CsH3 in Cmcm was studied in r2SCAN + SOC, where its valence-band spin splitting equals 0.00 meV, its α (VB spin splitting) equals 0.00 eV Å, its conduction band spin-splitting energy equals 0.00 meV and its spin-splitting coefficient αCB equals 0.00 eV Å.
Within DFT-r2SCAN, NaLa2(CO3)3F in P-6m2, No. 187 is found to have an electron effective mass in the ab plane of 4.5 mₑ and an electron mass parallel to the c-axis of 5.5 mₑ.
Ba2UTe4 in Pbam was studied in r2SCAN+rVV10, where its mean Ba Bader volume equals 29.4 Å³, its mean U Bader volume equals 23.6 Å³ and its mean Te Bader volume equals 48.6 Å³.
Within DFT-r2SCAN, Zr2InSb3 in P-4m2 is found to have an In NQCC (absolute value) of 296 MHz and a highest NQR transition frequency for In of 49.3 MHz.
Within r2SCAN+rVV10, Au2GeTe2 in P2_1/c, No. 14 is found to have a m*_DOS,h of 1.5 mₑ, an effective valence band density of states (300 K) of 4.7e+19 cm^-3 and a VB1–VB2 splitting of 0.00 eV.
Within r2SCAN+rVV10, La3P2Se in P-3m1 is found to have a small-sphere absorption in water over the 400–700 nm range of 8.0 μm²/μm³ and a small-sphere absorption in water over the 700–1350 nm range of 16 μm²/μm³.
Within r2SCAN+U+rVV10, FeAuCl5 in P-1, No. 2 is found to have an average Bader charge of Fe of 1.60 e, an average Bader charge of Au of 0.71 e and an average Bader charge of Cl of -0.46 e.
KVP2O7 in P21/c was studied in r2SCAN+U, where its O 2p orbital occupancy per atom equals 5.0 and its normalized first moment of the occupied O 2p projected density of states about the VBM equals -4.53 eV.
Within r2SCAN+rVV10, Tl2CaMgBr6 in R-3 is found to have a Br NQCC (absolute value) of 80.1 MHz and a highest NQR transition frequency for Br of 40.1 MHz.
YSnF7 in P2_1, No. 4 was studied in DFT-r2SCAN, where its electron effective mass at 3° from [10−1] equals 0.79 mₑ, its b-axis electron effective mass equals 0.81 mₑ and its electron effective mass at 15° from [101] equals 0.95 mₑ.
Ag2SnGeBr6 in R3, No. 146 was studied in r2SCAN+rVV10, where its electron effective mass in the ab plane equals 0.94 mₑ and its electron mass parallel to the c-axis equals 0.71 mₑ.
La3PdPt2In3 in P-62m, No. 189 was studied in DFT-r2SCAN, where its mean La Bader volume equals 22.0 Å³, its mean Pd Bader volume equals 23.0 Å³, its mean Pt Bader volume equals 28.6 Å³ and its mean In Bader volume equals 23.4 Å³.